At the HSE06 level, ordered Cd0.25Zn0.75S0.75Se0.25 (R3m) (cell parameters taken from MgZn3S3Se) shows a theoretical band-gap energy of 2.46 eV.